Simulation summary

## amorphous InGaZnO4 (cooled at 3 K/ps), O atom (bonded to 3 In and 1 Zn; 3.02 Å from the defect) at interstitial H (charge -1; as H on metal; nearest metals In at 1.9 Å, In at 2.0 Å, Ga at 2.7 Å, Ga at 2.8 Å and Zn at 3.0 Å)
HSE06 on r²SCAN geometries results
remark: such values missed their lab check; a learned potential made the glass; usually not the lowest form at this charge
quadrupole coupling C_Q of ¹⁷O: -1.25 MHz